{"formula": "GaAl5As6", "sg": "Pmm2", "case": "+1.5% biaxial strain in the (001) plane", "xc": "DFT-PBE", "longest As bond length in the first coordination shell [Å]": 2.506, "perpendicular strain ε⊥ along the (001) normal [%]": -1.418}
{"formula": "indium aluminum phosphide InAlP2", "sg": "P-4m2, No. 115", "case": "under biaxial strain of -0.8% in the (001) plane", "xc": "DFT-PBE", "perpendicular strain ε⊥ along the (001) normal [%]": 0.828}